an O vacancy with added N near the interface of amorphous SiO2 on amorphous InGaZnO4 (model 2), 0.5 Å into the amorphous InGaZnO4 from interface 1; HSE (remark: one site in one model; the glass itself may hold the carrier; the passivant doesn't stay bonded at the defect; includes a wider rearrangement of the stack; an unsure charge correction; this method missed its lab check); defect level (+5/+4) above E_V of a-InGaZnO₄: 0.81 eV